crystal  system  functional  remark  result
hydroxyl-covered (0001) face of alpha-Al₂O₃ with 15.3 bridged OH groups/nm²  band of the symmetric C-H stretch of CH3 bonded to Si (2 modes per cell) at the reacting site after the step O-H* + O-SiMe2(NMe2)* → (O)2SiMe2* + HNMe2 (earlier: SiMe2(NMe2)2 binds at O-H and loses NMe2 as HNMe2), simulation cell of 1.4 nm²  r²SCAN+rVV10  not checked against measurements; the product may have lower forms  surface-normal component of the infrared intensity per cell 18 km/mol
Si2H6 adsorbed on Mo(110) precovered with 5.3 I per nm²  1.12 nm² cell  r²SCAN+rVV10//rev-vdW-DF2  the same calculation in rev-vdW-DF2 missed its lab check on clean surfaces; an adsorbed state may be short-lived; only a state on top of the layer, and a chemisorbed one may have been missed; it may split as it lands  ΔE_ads (negative for stable adsorption) -0.28 eV
bilayer of GaSe-type In2SeTe (Te-In-In-Se from the bottom) on GaSe-type In2SeTe (Se-In-In-Te from the bottom) sliding from AbbA BaaB to AbbA CbbC stacking  sites labeled bottom to top, uppercase for anions and lowercase for cations  r²SCAN+rVV10  not checked against measurements  lattice constant (fixed at the monolayer value) 4.154 Å; magnitude of the electrostatic potential step across a lone GaSe-type In2SeTe layer on this lattice 0.290 V; interlayer binding energy (in AbbA BaaB stacking) 14.84 meV/Å²; energy barrier to sliding out of AbbA BaaB stacking 22.90 meV per unit cell; sliding barrier per area (out of AbbA BaaB stacking) 1.532 meV/Å²; sliding barrier out of AbbA CbbC stacking 14.29 meV per unit cell
Al/Ru-terminated RuAl(110) with adsorbed Al(N(CH₃)₂)2(EtCp)  -  rev-vdW-DF2  this method missed its lab check on binding energies; an adsorbate's ring lies on the surface, and has nearly left its metal  adsorption Gibbs free energy ΔG_ads(T, p) at T = 200 °C and p = 10 Pa, harmonic approximation -2.39 eV; adsorption Gibbs free energy ΔG_ads(T, p) at T = 300 °C and p = 10 Pa, harmonic approximation -2.00 eV; adsorption Gibbs free energy ΔG_ads(T, p) at T = 400 °C and p = 10 Pa, harmonic approximation -1.62 eV